Within HSE06, the Si-for-C substitution in the near-interface region of SiO2 on polar-oriented 4H-SiC (z = 5.8 Å on the 4H-SiC side of interface 2 (C-face (000-1) 4H-SiC against SiO2), bonded to 4 Si atoms) (remark: one site in one model; this method missed its lab check) is found to have a +1/0 CTL referenced to the 4H-SiC VBM of 0.33 eV, a +1/0 transition level below the CBM of 4H-SiC of 2.81 eV, an ε(+1/0) − E_VBM, a-SiO2 of 2.77 eV and a conduction band minimum of amorphous SiO2 minus the (+1/0) charge transition level of 4.70 eV.